{"compound": "Zn4Si", "space_group": "I4/m", "method": "MACE-MPA-0 (machine-learned potential)", "elastic constant C11 [GPa]": 86.31, "elastic constant C12 [GPa]": 72.63, "elastic constant C13 [GPa]": 60.53, "elastic constant C33 [GPa]": 96.37, "elastic constant C44 [GPa]": -11.88}